Relaxed structures from a DFT study of Ti substituting for Co at the Σ5 (310)[001] symmetric tilt grain boundary in fluorite CoSi2

They can include metastable forms and reference structures, such as a clean host or a free molecule. Learned potentials proposed many of the starting structures, and made any amorphous part.

A slab (Co57Si116Ti, net moment 1.9 μB), relaxed in r2SCAN with the first 30 atoms held:
174
Lattice="10.6311 0 0 0 8.4046 0 0 0 37.41" pbc="T T F"
Co 8.067 4.074 16.045
Si 1.344 8.139 16.164
Si 9.346 8.125 16.172
Si 1.404 2.187 16.713
Si 9.239 2.201 16.705
Co 5.44 6.574 16.734
Si 6.723 2.365 16.77
Si 3.931 2.54 16.78
Co 0.066 6.302 16.896
Co 10.599 3.744 17.556
Si 6.369 4.648 17.812
Co 4.032 4.795 17.834
Si 8.862 5.316 17.937
Co 2.718 0.79 18.036
Si 1.79 5.16 17.973
Si 3.649 7.077 18.015
Si 7.239 7.159 17.986
Co 8.003 0.861 18.071
Si 0.05 6.97 18.975
Si 9.291 2.719 19.149
Si 6.713 2.516 19.182
Si 1.285 2.681 19.154
Si 3.923 2.696 19.159
Co 5.461 6.512 19.225
Co 7.825 4.416 19.842
Si 6.624 0.042 19.986
Si 4.031 0.055 19.976
Si 9.226 0.244 19.969
Si 1.411 0.268 19.961
Co 2.617 4.339 19.97
Si 10.597 1.453 6.489
Si 9.274 5.992 6.638
Co 5.318 1.518 6.829
Si 1.459 5.89 6.755
Si 4.009 5.644 6.929
Ti 10.555 3.943 7.216
Co 2.619 4.081 7.582
Si 1.399 8.206 7.571
Si 9.213 8.195 7.578
Si 4.01 8.287 7.627
Si 6.622 8.293 7.666
Si 1.42 2.329 8.432
Si 9.178 2.344 8.448
Si 3.983 2.424 8.412
Co 5.336 6.587 8.365
Co 10.622 6.577 8.449
Si 6.604 2.378 8.45
Si 6.605 4.924 9.241
Si 9.228 4.967 9.243
Co 2.655 0.677 9.263
Co 7.982 0.711 9.281
Si 3.982 4.89 9.289
Si 1.389 4.962 9.302
Co 10.607 3.276 9.971
Co 5.322 3.234 10.117
Si 1.325 7.427 10.116
Si 4.023 7.423 10.099
Si 6.629 7.441 10.111
Si 9.313 7.447 10.132
Si 3.991 1.542 10.935
Si 1.309 1.572 10.919
Si 9.326 1.57 10.946
Co 7.947 5.749 10.911
Si 6.636 1.545 10.964
Co 2.691 5.768 10.956
Si 1.318 4.068 11.736
Si 9.302 4.061 11.739
Si 3.993 4.072 11.804
Si 6.632 4.085 11.796
Co 0.015 8.291 11.78
Co 5.315 8.267 11.797
Co 2.644 2.385 12.591
Co 7.98 2.398 12.617
Si 1.35 6.603 12.641
Si 6.656 6.593 12.649
Si 9.297 6.598 12.606
Si 3.985 6.597 12.685
Si 9.299 0.71 13.433
Co 10.612 4.893 13.406
Si 1.359 0.685 13.454
Si 4 0.728 13.48
Si 6.633 0.731 13.474
Co 5.312 4.899 13.511
Si 1.274 3.176 14.251
Si 9.326 3.195 14.283
Si 3.921 3.251 14.29
Si 6.688 3.253 14.304
Co 8.015 7.474 14.336
Co 2.669 7.46 14.384
Si 1.316 5.755 15.049
Si 6.723 5.72 15.087
Si 9.324 5.741 15.105
Co 10.624 1.396 15.155
Co 5.309 1.636 15.222
Si 3.956 5.671 15.24
Si 6.65 8.325 15.941
Co 2.461 4.046 15.959
Si 4.026 8.331 15.983
Co 5.304 1.787 20.725
Co 10.595 1.866 20.807
Si 1.344 6.005 20.831
Si 9.252 6.011 20.798
Si 3.96 5.982 20.881
Si 6.673 6.019 21.014
Si 9.229 3.546 21.624
Co 2.646 7.728 21.644
Si 1.321 3.53 21.664
Si 3.979 3.489 21.664
Si 6.601 3.498 21.659
Co 7.99 7.738 21.681
Si 1.31 1.005 22.491
Si 3.985 0.998 22.503
Si 6.614 0.993 22.511
Si 9.291 1.024 22.508
Co 10.588 5.203 22.468
Co 5.29 5.163 22.565
Co 2.651 2.677 23.328
Co 7.938 2.69 23.322
Si 1.319 6.87 23.339
Si 3.961 6.874 23.354
Si 6.624 6.886 23.379
Si 9.281 6.878 23.367
Co 5.294 0.155 24.202
Co 10.617 0.16 24.159
Si 3.959 4.335 24.22
Si 6.622 4.342 24.231
Si 1.303 4.363 24.171
Si 9.282 4.357 24.179
Si 1.31 1.843 24.989
Si 9.273 1.843 25.01
Si 3.982 1.857 25.027
Si 6.615 1.854 25.036
Co 7.934 6.032 25.047
Co 2.648 6.025 25.055
Si 1.357 7.763 25.808
Si 9.239 7.758 25.817
Co 5.295 3.548 25.936
Co 10.623 3.508 25.879
Si 3.974 7.72 25.892
Si 6.587 7.699 25.916
Co 2.644 1.033 26.689
Co 7.926 0.999 26.708
Si 1.308 5.205 26.723
Si 9.295 5.205 26.677
Si 3.903 5.183 26.776
Si 6.671 5.194 26.771
Co 10.626 6.972 27.405
Si 9.304 2.638 27.535
Si 1.286 2.661 27.563
Si 3.955 2.695 27.563
Si 6.651 2.716 27.611
Co 5.243 6.834 27.668
Si 1.266 0.211 28.345
Si 6.638 0.119 28.397
Si 3.932 0.202 28.386
Si 9.24 0.173 28.419
Co 8.121 4.362 28.448
Co 2.524 4.35 28.566
Si 9.393 6.152 29.03
Si 1.229 6.143 29.167
Co 5.306 1.802 29.269
Co 10.579 1.846 29.3
Si 6.545 5.895 29.251
Si 3.79 6.163 29.255
Si 4.2 3.629 29.944
Co 10.582 4.326 30.049
Co 2.517 7.829 30.049
Si 8.758 2.902 30.141
Co 7.923 7.541 30.076
Si 1.773 2.87 30.151
Co 6.56 3.642 30.223
Si 6.989 1.157 30.645
Si 3.639 1.241 30.693
Si 8.255 5.233 30.916

A slab (Co57Si116Ti, net moment 0.9 μB), relaxed in r2SCAN with the first 30 atoms held:
174
Lattice="10.6311 0 0 0 8.4046 0 0 0 37.41" pbc="T T F"
Co 8.067 4.074 16.045
Si 1.344 8.139 16.164
Si 9.346 8.125 16.172
Si 1.404 2.187 16.713
Si 9.239 2.201 16.705
Co 5.44 6.574 16.734
Si 6.723 2.365 16.77
Si 3.931 2.54 16.78
Co 0.066 6.302 16.896
Co 10.599 3.744 17.556
Si 6.369 4.648 17.812
Co 4.032 4.795 17.834
Si 8.862 5.316 17.937
Co 2.718 0.79 18.036
Si 1.79 5.16 17.973
Si 3.649 7.077 18.015
Si 7.239 7.159 17.986
Co 8.003 0.861 18.071
Si 0.05 6.97 18.975
Si 9.291 2.719 19.149
Si 6.713 2.516 19.182
Si 1.285 2.681 19.154
Si 3.923 2.696 19.159
Co 5.461 6.512 19.225
Co 7.825 4.416 19.842
Si 6.624 0.042 19.986
Si 4.031 0.055 19.976
Si 9.226 0.244 19.969
Si 1.411 0.268 19.961
Co 2.617 4.339 19.97
Si 10.563 1.449 6.479
Si 3.693 5.984 6.67
Si 9.32 5.665 6.826
Si 1.184 5.631 6.89
Ti 5.385 4.203 7.291
Co 7.988 4.025 7.589
Co 2.647 4.096 7.588
Si 1.281 8.23 7.646
Si 4.004 8.214 7.65
Si 9.194 8.158 7.569
Si 6.669 8.21 7.679
Si 3.948 2.339 8.268
Si 6.688 2.29 8.315
Si 1.29 2.414 8.397
Si 9.311 2.381 8.445
Co 5.309 6.547 8.361
Co 10.605 6.632 8.514
Co 2.674 0.702 9.193
Co 7.958 0.699 9.298
Si 1.318 4.907 9.296
Si 3.901 4.943 9.293
Si 9.306 4.895 9.269
Si 6.764 4.965 9.266
Co 5.314 3.249 9.948
Co 0.001 3.22 10.107
Si 4.01 7.428 10.103
Si 6.62 7.418 10.109
Si 1.339 7.456 10.139
Si 9.297 7.464 10.162
Si 1.346 1.546 10.914
Si 3.999 1.573 10.892
Si 6.619 1.588 10.933
Si 9.307 1.55 10.955
Co 2.676 5.775 10.954
Co 7.969 5.765 10.964
Si 4.011 4.057 11.742
Si 6.613 4.067 11.729
Si 1.34 4.072 11.777
Si 9.296 4.066 11.774
Co 0.026 8.288 11.812
Co 5.309 8.287 11.784
Co 2.679 2.38 12.589
Co 7.943 2.407 12.616
Si 9.309 6.603 12.633
Si 1.349 6.594 12.65
Si 3.989 6.601 12.675
Si 6.652 6.61 12.66
Si 9.283 0.725 13.428
Co 10.621 4.896 13.439
Si 1.377 0.694 13.456
Si 4.011 0.731 13.482
Si 6.626 0.731 13.471
Co 5.313 4.888 13.466
Si 1.288 3.167 14.244
Si 9.318 3.193 14.276
Si 3.931 3.254 14.284
Si 6.681 3.262 14.307
Co 8.013 7.486 14.349
Co 2.682 7.462 14.378
Si 6.708 5.719 15.074
Si 9.314 5.747 15.112
Si 1.333 5.768 15.064
Co 10.624 1.394 15.153
Co 5.312 1.637 15.224
Si 3.972 5.67 15.222
Si 6.649 8.329 15.948
Co 2.468 4.045 15.955
Si 4.028 8.333 15.986
Co 5.304 1.787 20.725
Co 10.595 1.866 20.807
Si 1.343 6.003 20.832
Si 9.252 6.01 20.798
Si 3.96 5.982 20.88
Si 6.672 6.018 21.014
Si 9.229 3.545 21.624
Co 2.645 7.728 21.644
Si 1.321 3.53 21.664
Si 3.978 3.489 21.665
Si 6.601 3.497 21.659
Co 7.99 7.737 21.681
Si 1.309 1.005 22.491
Si 3.985 0.997 22.503
Si 6.614 0.993 22.511
Si 9.291 1.024 22.507
Co 10.588 5.203 22.469
Co 5.29 5.163 22.566
Co 2.651 2.676 23.328
Co 7.937 2.689 23.323
Si 1.318 6.87 23.339
Si 3.961 6.874 23.354
Si 6.623 6.886 23.379
Si 9.28 6.877 23.367
Co 5.293 0.154 24.202
Co 10.616 0.159 24.159
Si 3.959 4.335 24.221
Si 6.621 4.341 24.232
Si 1.303 4.363 24.171
Si 9.281 4.356 24.18
Si 1.309 1.842 24.989
Si 9.273 1.843 25.01
Si 3.982 1.857 25.027
Si 6.614 1.854 25.036
Co 7.934 6.031 25.048
Co 2.648 6.024 25.055
Si 1.357 7.763 25.808
Si 9.239 7.757 25.817
Co 5.294 3.547 25.937
Co 10.622 3.508 25.879
Si 3.973 7.72 25.892
Si 6.587 7.698 25.916
Co 2.643 1.032 26.689
Co 7.925 0.999 26.708
Si 1.307 5.205 26.722
Si 9.295 5.204 26.677
Si 3.903 5.182 26.777
Si 6.67 5.193 26.771
Co 10.626 6.971 27.404
Si 9.303 2.638 27.535
Si 1.286 2.66 27.563
Si 3.955 2.695 27.564
Si 6.65 2.716 27.612
Co 5.243 6.834 27.667
Si 1.265 0.211 28.345
Si 6.636 0.119 28.397
Si 3.932 0.202 28.386
Si 9.239 0.172 28.419
Co 8.12 4.363 28.448
Co 2.523 4.35 28.565
Si 9.393 6.151 29.03
Si 1.229 6.142 29.167
Co 5.304 1.802 29.27
Co 10.579 1.845 29.3
Si 6.544 5.895 29.251
Si 3.791 6.161 29.255
Si 4.199 3.629 29.944
Co 10.581 4.326 30.049
Co 2.516 7.827 30.049
Si 8.759 2.903 30.14
Co 7.923 7.54 30.075
Si 1.772 2.871 30.151
Co 6.561 3.639 30.224
Si 6.99 1.158 30.643
Si 3.636 1.241 30.692
Si 8.254 5.232 30.916

A slab (Co57Si116Ti, net moment 0.8 μB), relaxed in r2SCAN with the first 30 atoms held:
174
Lattice="10.6311 0 0 0 8.4046 0 0 0 37.41" pbc="T T F"
Co 8.067 4.074 16.045
Si 1.344 8.139 16.164
Si 9.346 8.125 16.172
Si 1.404 2.187 16.713
Si 9.239 2.201 16.705
Co 5.44 6.574 16.734
Si 6.723 2.365 16.77
Si 3.931 2.54 16.78
Co 0.066 6.302 16.896
Co 10.599 3.744 17.556
Si 6.369 4.648 17.812
Co 4.032 4.795 17.834
Si 8.862 5.316 17.937
Co 2.718 0.79 18.036
Si 1.79 5.16 17.973
Si 3.649 7.077 18.015
Si 7.239 7.159 17.986
Co 8.003 0.861 18.071
Si 0.05 6.97 18.975
Si 9.291 2.719 19.149
Si 6.713 2.516 19.182
Si 1.285 2.681 19.154
Si 3.923 2.696 19.159
Co 5.461 6.512 19.225
Co 7.825 4.416 19.842
Si 6.624 0.042 19.986
Si 4.031 0.055 19.976
Si 9.226 0.244 19.969
Si 1.411 0.268 19.961
Co 2.617 4.339 19.97
Si 10.623 1.451 6.503
Co 5.287 1.534 6.808
Si 9.371 5.75 6.824
Si 1.227 5.724 6.863
Si 3.936 5.68 6.882
Co 2.613 4.084 7.545
Co 7.977 4.1 7.561
Si 1.392 8.198 7.587
Si 9.22 8.18 7.566
Si 3.965 8.306 7.597
Si 6.633 8.349 7.654
Co 5.323 6.604 8.299
Si 1.301 2.383 8.418
Si 3.968 2.436 8.4
Si 6.642 2.422 8.401
Si 9.284 2.43 8.397
Co -0.001 6.637 8.54
Si 3.978 4.899 9.248
Si 6.645 4.932 9.205
Si 9.268 4.925 9.246
Co 2.662 0.712 9.265
Co 7.988 0.728 9.275
Si 1.341 4.91 9.271
Co 5.308 3.254 10.104
Co 10.616 3.251 10.077
Si 4.024 7.426 10.056
Si 6.633 7.428 10.064
Si 1.349 7.46 10.143
Si 9.289 7.468 10.153
Si 1.318 1.562 10.93
Si 3.994 1.558 10.922
Si 6.642 1.575 10.928
Si 9.313 1.562 10.945
Co 2.695 5.77 10.935
Co 7.941 5.766 10.936
Si 1.345 4.071 11.759
Si 3.99 4.078 11.795
Si 6.628 4.087 11.775
Si 9.278 4.071 11.752
Co 0.015 8.284 11.821
Co 5.321 8.27 11.762
Co 2.665 2.381 12.606
Co 7.961 2.402 12.62
Si 1.354 6.593 12.634
Si 9.294 6.6 12.62
Si 3.992 6.599 12.668
Si 6.652 6.605 12.656
Si 9.287 0.722 13.434
Co 10.615 4.897 13.413
Si 1.37 0.693 13.461
Si 4.014 0.726 13.472
Si 6.625 0.729 13.463
Co 5.309 4.906 13.507
Si 1.278 3.176 14.248
Si 9.323 3.198 14.279
Si 3.928 3.255 14.291
Si 6.683 3.259 14.304
Co 8.011 7.484 14.347
Co 2.679 7.458 14.373
Si 6.72 5.722 15.085
Si 9.32 5.747 15.105
Si 1.323 5.762 15.054
Co 10.623 1.397 15.156
Co 5.31 1.635 15.222
Si 3.959 5.67 15.24
Si 6.65 8.33 15.946
Co 2.46 4.047 15.96
Si 4.025 8.332 15.982
Co 5.304 1.788 20.728
Co 10.595 1.866 20.807
Si 1.338 6 20.838
Si 9.258 6.006 20.803
Si 3.957 5.984 20.876
Si 6.677 6.021 21.009
Si 9.232 3.546 21.621
Co 2.64 7.725 21.644
Si 1.317 3.53 21.659
Si 3.974 3.489 21.666
Si 6.606 3.496 21.661
Co 7.997 7.737 21.679
Si 1.303 0.998 22.491
Si 3.977 1 22.499
Si 6.623 0.996 22.507
Si 9.3 1.016 22.511
Co 10.59 5.196 22.488
Co 5.291 5.166 22.554
Co 2.631 2.679 23.33
Co 7.957 2.692 23.328
Si 1.317 6.872 23.346
Si 3.956 6.872 23.35
Si 6.625 6.889 23.365
Si 9.289 6.887 23.369
Co 5.294 0.152 24.183
Co 10.62 0.165 24.186
Si 3.954 4.338 24.2
Si 6.628 4.348 24.213
Si 1.287 4.354 24.201
Si 9.294 4.352 24.202
Si 6.617 1.845 25.02
Si 1.299 1.857 24.989
Si 3.988 1.852 25.006
Si 9.286 1.852 25.016
Co 7.934 6.042 25.034
Co 2.647 6.019 25.061
Si 1.333 7.739 25.837
Si 9.27 7.738 25.848
Co 5.292 3.547 25.891
Si 3.977 7.72 25.871
Si 6.586 7.703 25.899
Co 10.619 3.532 25.989
Co 2.659 1.017 26.666
Co 7.931 0.983 26.696
Si 1.362 5.24 26.725
Si 6.635 5.213 26.745
Si 9.24 5.242 26.662
Si 3.926 5.179 26.776
Si 1.383 2.584 27.501
Si 9.207 2.584 27.528
Co 10.624 6.89 27.487
Si 3.999 2.704 27.552
Si 6.654 2.746 27.554
Co 5.231 6.852 27.644
Si 1.251 0.19 28.301
Si 6.627 0.124 28.385
Si 9.22 0.19 28.43
Si 3.995 0.261 28.376
Co 8.063 4.407 28.422
Co 2.574 4.329 28.606
Ti 0.022 4.246 28.799
Si 9.259 6.279 29.098
Co 5.395 1.852 29.21
Si 6.498 5.927 29.248
Si 3.787 6.224 29.249
Co 10.573 1.835 29.36
Si 1.305 6.273 29.428
Si 4.23 3.627 29.968
Co 2.55 8.045 29.993
Si 1.955 2.482 30.094
Co 7.858 7.609 30.102
Si 8.767 3.018 30.215
Co 6.551 3.671 30.22
Si 7.014 1.231 30.645
Si 3.919 1.187 30.808
Si 8.129 5.314 30.957

A slab (Co57Si116Ti, net moment 0.9 μB), relaxed in r2SCAN with the first 30 atoms held:
174
Lattice="10.6311 0 0 0 8.4046 0 0 0 37.41" pbc="T T F"
Co 8.067 4.074 16.045
Si 1.344 8.139 16.164
Si 9.346 8.125 16.172
Si 1.404 2.187 16.713
Si 9.239 2.201 16.705
Co 5.44 6.574 16.734
Si 6.723 2.365 16.77
Si 3.931 2.54 16.78
Co 0.066 6.302 16.896
Co 10.599 3.744 17.556
Si 6.369 4.648 17.812
Co 4.032 4.795 17.834
Si 8.862 5.316 17.937
Co 2.718 0.79 18.036
Si 1.79 5.16 17.973
Si 3.649 7.077 18.015
Si 7.239 7.159 17.986
Co 8.003 0.861 18.071
Si 0.05 6.97 18.975
Si 9.291 2.719 19.149
Si 6.713 2.516 19.182
Si 1.285 2.681 19.154
Si 3.923 2.696 19.159
Co 5.461 6.512 19.225
Co 7.825 4.416 19.842
Si 6.624 0.042 19.986
Si 4.031 0.055 19.976
Si 9.226 0.244 19.969
Si 1.411 0.268 19.961
Co 2.617 4.339 19.97
Si 0.092 1.479 6.522
Ti 8.172 1.619 6.551
Si 9.415 5.633 6.821
Si 4.032 5.555 6.869
Si 1.255 5.688 6.877
Si 6.613 8.337 7.479
Co 8.033 4.039 7.576
Co 2.647 4.063 7.577
Si 1.419 8.145 7.55
Si 9.285 8.057 7.554
Si 3.918 8.308 7.68
Co 5.309 6.666 8.245
Si 3.969 2.381 8.352
Si 6.581 2.439 8.372
Si 1.344 2.402 8.476
Si 9.378 2.49 8.51
Co 0.018 6.618 8.559
Co 7.993 0.741 9.169
Si 6.647 4.963 9.178
Co 2.634 0.7 9.301
Si 1.364 4.908 9.296
Si 3.99 4.924 9.265
Si 9.289 4.935 9.286
Co 5.311 3.234 10.045
Si 6.647 7.458 10.019
Co 0.015 3.253 10.131
Si 4.027 7.422 10.081
Si 9.271 7.478 10.143
Si 1.354 7.442 10.168
Si 9.298 1.549 10.931
Si 3.99 1.569 10.928
Si 6.667 1.559 10.896
Co 7.924 5.779 10.93
Si 1.325 1.558 10.97
Co 2.714 5.766 10.955
Si 6.62 4.08 11.747
Si 1.365 4.081 11.791
Si 4.01 4.057 11.78
Si 9.271 4.088 11.77
Co -0.001 8.281 11.808
Co 5.338 8.277 11.752
Co 2.678 2.381 12.624
Co 7.959 2.398 12.606
Si 1.354 6.594 12.641
Si 9.289 6.594 12.618
Si 4.004 6.606 12.675
Si 6.651 6.609 12.651
Si 9.283 0.724 13.435
Co 10.616 4.9 13.429
Si 1.365 0.69 13.462
Si 4.025 0.723 13.469
Si 6.629 0.731 13.461
Co 5.316 4.898 13.492
Si 1.279 3.172 14.254
Si 9.319 3.195 14.274
Si 3.935 3.257 14.3
Si 6.686 3.256 14.297
Co 8.01 7.483 14.346
Co 2.683 7.462 14.373
Si 6.718 5.719 15.08
Si 9.316 5.748 15.111
Si 1.331 5.767 15.058
Co 10.621 1.394 15.156
Co 5.314 1.635 15.223
Si 3.964 5.672 15.231
Si 6.65 8.329 15.946
Co 2.462 4.049 15.963
Si 4.028 8.333 15.983
Co 5.304 1.787 20.725
Co 10.595 1.866 20.807
Si 1.343 6.004 20.832
Si 9.252 6.01 20.798
Si 3.96 5.982 20.881
Si 6.673 6.018 21.014
Si 9.229 3.546 21.624
Co 2.646 7.728 21.644
Si 1.321 3.53 21.664
Si 3.978 3.489 21.664
Si 6.601 3.498 21.659
Co 7.99 7.737 21.681
Si 1.309 1.005 22.491
Si 3.985 0.997 22.503
Si 6.614 0.993 22.511
Si 9.291 1.024 22.508
Co 10.588 5.203 22.469
Co 5.29 5.163 22.565
Co 2.651 2.677 23.328
Co 7.937 2.69 23.322
Si 1.319 6.87 23.339
Si 3.961 6.874 23.354
Si 6.624 6.886 23.379
Si 9.28 6.878 23.367
Co 5.294 0.154 24.202
Co 10.616 0.16 24.159
Si 3.959 4.335 24.22
Si 6.621 4.341 24.231
Si 1.303 4.363 24.171
Si 9.281 4.357 24.18
Si 1.31 1.843 24.99
Si 9.273 1.843 25.01
Si 3.982 1.857 25.027
Si 6.615 1.854 25.036
Co 7.934 6.031 25.048
Co 2.648 6.025 25.054
Si 1.357 7.763 25.808
Si 9.239 7.757 25.817
Co 5.295 3.547 25.936
Co 10.622 3.508 25.879
Si 3.973 7.72 25.892
Si 6.587 7.699 25.916
Co 2.644 1.032 26.689
Co 7.925 0.999 26.708
Si 1.308 5.205 26.722
Si 9.295 5.204 26.677
Si 3.903 5.183 26.776
Si 6.67 5.194 26.771
Co 10.626 6.972 27.404
Si 9.303 2.639 27.535
Si 1.286 2.66 27.563
Si 3.956 2.694 27.563
Si 6.65 2.716 27.612
Co 5.243 6.834 27.667
Si 1.266 0.21 28.345
Si 6.636 0.119 28.397
Si 3.932 0.202 28.386
Si 9.239 0.173 28.419
Co 8.12 4.363 28.449
Co 2.525 4.35 28.563
Si 9.393 6.152 29.03
Si 1.229 6.141 29.167
Co 5.304 1.801 29.271
Co 10.579 1.845 29.3
Si 6.542 5.894 29.252
Si 3.79 6.161 29.254
Si 4.198 3.628 29.944
Co 2.516 7.827 30.05
Si 8.758 2.901 30.14
Co 10.578 4.327 30.052
Co 7.922 7.539 30.075
Si 1.771 2.874 30.151
Co 6.56 3.64 30.224
Si 6.991 1.157 30.643
Si 3.634 1.242 30.691
Si 8.255 5.231 30.915
